Calculated properties

We ran r2SCAN meta-GGA on ZrSr2O4 (Pbam, orthorhombic) and found that its Pugh's ratio B/G is 1.94, its longitudinal sound velocity is 6.22 km s⁻¹, its shear-wave speed cs is 3.44 km s⁻¹, its mean sound velocity vm is 3.83 km s⁻¹, its TD is 462 K and its κ_min is 1.2 W m⁻¹ K⁻¹.

When AlCo4Ti5 (P4/mmm, tetragonal) is calculated with r2SCAN meta-GGA (remark: metallic, and in good metals electrons carry most of the heat), the Pugh's ratio B/G is 1.84, the longitudinal sound velocity is 6.57 km s⁻¹, the shear-wave speed cs is 3.69 km s⁻¹, the mean sound velocity vm is 4.10 km s⁻¹, the TD is 508 K and the κ_min is 1.3 W m⁻¹ K⁻¹.

We ran r2SCAN meta-GGA on W3Nb2Ta3 (Immm, orthorhombic) (remark: metallic, and in good metals electrons carry most of the heat) and found that its Pugh's ratio B/G is 3.66, its longitudinal sound velocity is 4.51 km s⁻¹, its shear-wave speed cs is 2.02 km s⁻¹, its mean sound velocity vm is 2.28 km s⁻¹, its TD is 263 K and its κ_min is 0.72 W m⁻¹ K⁻¹.

When Ga2Y6S (P21/c, monoclinic) is calculated with r2SCAN meta-GGA (remark: metallic, and in good metals electrons carry most of the heat), the Pugh's ratio B/G is 1.70, the longitudinal sound velocity is 4.68 km s⁻¹, the shear-wave speed cs is 2.69 km s⁻¹, the mean sound velocity vm is 2.98 km s⁻¹, the TD is 296 K and the κ_min is 0.62 W m⁻¹ K⁻¹.

We ran r2SCAN+rVV10 on IrSF (P3m1, trigonal) and found that its Pugh's ratio B/G is 1.63, its longitudinal sound velocity is 3.64 km s⁻¹, its shear-wave speed cs is 2.11 km s⁻¹, its mean sound velocity vm is 2.34 km s⁻¹, its TD is 282 K and its κ_min is 0.71 W m⁻¹ K⁻¹.

When YPd4Pt (C2/m) is calculated with r2SCAN meta-GGA (remark: metallic, and in good metals electrons carry most of the heat), the Pugh's ratio B/G is 3.11, the longitudinal sound velocity is 4.36 km s⁻¹, the shear-wave speed cs is 2.07 km s⁻¹, the mean sound velocity vm is 2.33 km s⁻¹, the TD is 272 K and the κ_min is 0.73 W m⁻¹ K⁻¹.

We ran r2SCAN meta-GGA on Ir2LaSrGe4 (Amm2, orthorhombic) (remark: metallic, and in good metals electrons carry most of the heat) and found that its Pugh's ratio B/G is 2.66, its longitudinal sound velocity is 4.17 km s⁻¹, its shear-wave speed cs is 2.09 km s⁻¹, its mean sound velocity vm is 2.34 km s⁻¹, its TD is 252 K and its κ_min is 0.61 W m⁻¹ K⁻¹.

We ran r2SCAN+U on SnCr2MnO6 (R3, rhombohedral) and found that its Pugh's ratio B/G is 2.13, its longitudinal sound velocity is 7.46 km s⁻¹, its shear-wave speed cs is 4.01 km s⁻¹, its mean sound velocity vm is 4.47 km s⁻¹, its TD is 604 K and its κ_min is 1.8 W m⁻¹ K⁻¹.

When SrGeO3 (P21/c, monoclinic) is calculated with r2SCAN meta-GGA, the Pugh's ratio B/G is 2.04, the longitudinal sound velocity is 4.84 km s⁻¹, the shear-wave speed cs is 2.64 km s⁻¹, the mean sound velocity vm is 2.94 km s⁻¹, the TD is 356 K and the κ_min is 0.93 W m⁻¹ K⁻¹.

When Ag3IrY4 (P4/mmm, tetragonal) is calculated with r2SCAN meta-GGA (remark: metallic, and in good metals electrons carry most of the heat), the Pugh's ratio B/G is 2.73, the longitudinal sound velocity is 3.96 km s⁻¹, the shear-wave speed cs is 1.97 km s⁻¹, the mean sound velocity vm is 2.21 km s⁻¹, the TD is 232 K and the κ_min is 0.55 W m⁻¹ K⁻¹.

We ran r2SCAN meta-GGA on MgAg2SiS4 (I-42m, tetragonal) and found that its Pugh's ratio B/G is 3.56, its longitudinal sound velocity is 4.81 km s⁻¹, its shear-wave speed cs is 2.17 km s⁻¹, its mean sound velocity vm is 2.45 km s⁻¹, its TD is 262 K and its κ_min is 0.66 W m⁻¹ K⁻¹.

We ran r2SCAN meta-GGA on InLaO (P4/nmm, tetragonal) (remark: metallic, and in good metals electrons carry most of the heat) and found that its Pugh's ratio B/G is 3.87, its longitudinal sound velocity is 3.51 km s⁻¹, its shear-wave speed cs is 1.54 km s⁻¹, its mean sound velocity vm is 1.74 km s⁻¹, its TD is 180 K and its κ_min is 0.44 W m⁻¹ K⁻¹.

When AmCsS2 (R-3m, rhombohedral) is calculated with r2SCAN+rVV10, the Pugh's ratio B/G is 1.78, the longitudinal sound velocity is 3.48 km s⁻¹, the shear-wave speed cs is 1.97 km s⁻¹, the mean sound velocity vm is 2.19 km s⁻¹, the TD is 210 K and the κ_min is 0.43 W m⁻¹ K⁻¹.

We ran r2SCAN meta-GGA on Zn3AgLa4 (P4/mmm, tetragonal) (remark: metallic, and in good metals electrons carry most of the heat) and found that its Pugh's ratio B/G is 2.18, its longitudinal sound velocity is 3.49 km s⁻¹, its shear-wave speed cs is 1.86 km s⁻¹, its mean sound velocity vm is 2.08 km s⁻¹, its TD is 207 K and its κ_min is 0.45 W m⁻¹ K⁻¹.

We ran r2SCAN meta-GGA on IrHfSc2 (Cmcm, orthorhombic) (remark: metallic, and in good metals electrons carry most of the heat) and found that its Pugh's ratio B/G is 2.81, its longitudinal sound velocity is 3.73 km s⁻¹, its shear-wave speed cs is 1.83 km s⁻¹, its mean sound velocity vm is 2.06 km s⁻¹, its TD is 222 K and its κ_min is 0.54 W m⁻¹ K⁻¹.

When CuNiZr4 (P4/mcc, tetragonal) is calculated with r2SCAN meta-GGA (remark: metallic, and in good metals electrons carry most of the heat), the Pugh's ratio B/G is 7.51, the longitudinal sound velocity is 4.37 km s⁻¹, the shear-wave speed cs is 1.47 km s⁻¹, the mean sound velocity vm is 1.67 km s⁻¹, the TD is 187 K and the κ_min is 0.58 W m⁻¹ K⁻¹.